| Compound | Space group | System | Functional | Remark | Result |
|---|---|---|---|---|---|
| As1 Ga3 S3 | #160 | (11-20) slab | r2SCAN | - | surface energy 0.49 J/m² |
| Co1 Cs2 H6 Li1 | #164 | - | r2SCAN+rVV10 | - | density 3.75 g/cm³; energy above competing phases -44 meV/atom; cohesive energy 2.61 eV/atom |
| pyrochlore-type scandium disilicate | - | (110) slab | r2SCAN+rVV10 | - | ionization energy 6.40 eV |
| Cu1 Pd2 Rb2 S4 | #69 | - | r2SCAN+rVV10 | without scattering by spins | lattice thermal conductivity along a at 300 K by the Boltzmann equation in r2SCAN 2.12 W/(m K); lattice thermal conductivity along b at 300 K by the Boltzmann equation in r2SCAN 1.32 W/(m K); lattice thermal conductivity along c at 300 K by the Boltzmann equation in r2SCAN 0.49 W/(m K); mean lattice thermal conductivity with one isotope of each element at 300 K by the Boltzmann equation in r2SCAN 1.33 W/(m K); lattice thermal conductivity in its best direction at 300 K by the Boltzmann equation in r2SCAN 2.12 W/(m K) |
| α-magnesium silver antimonide | - | temperature: 900, bands: hse06, carriers: holes, doping: 19 | strained cells' levels (r2SCAN, without spin-orbit coupling) | - | holes' deformation potential 1.2 eV |
| Al4 F24 K1 Na11 | #146 | - | r2SCAN | - | density 2.95 g/cm³; energy above competing phases 18 meV/atom; cohesive energy 4.60 eV/atom |
| Mg1 Sb4 Zn3 | #4 | temperature: 600, bands: hse06, carriers: holes, doping: 19 | strained cells' levels (r2SCAN, without spin-orbit coupling) | - | holes' deformation potential 1.6 eV |
| Ca3Ga2Si3O12 garnet | - | temperature: 600 | Boltzmann equation in PET-MAD, on a structure that the potential relaxed and DFT didn't | - | share of the lattice thermal conductivity that is tunnelling between modes at 600 K by the Boltzmann equation in a learned potential 30.95 %; share of the heat-carrying phonons' scattering that is by four-phonon collisions at 600 K by the Boltzmann equation in a learned potential 6.4 %; free path beyond which half of the heat is carried at 600 K by the Boltzmann equation in a learned potential 25.7 nm; lattice thermal conductivity along a at 600 K by the Boltzmann equation in a learned potential 4.38 W/(m K); lattice thermal conductivity along b at 600 K by the Boltzmann equation in a learned potential 4.38 W/(m K); lattice thermal conductivity along c at 600 K by the Boltzmann equation in a learned potential 4.38 W/(m K) |